Calculated properties

According to DFT (PBEsol), orthorhombic Sc2IrCoGa4(010) surface (#38) (8.1 Å thick layer) has an electronic DOS in a window of about ±0.2 eV centered on the Fermi energy of 0.739 states/eV per atom.

At the HSE06 hybrid DFT level, the (110) surface of BaAsF (Cmcm) (8.5 Å film) shows a calculated band-gap energy of 0.00 eV.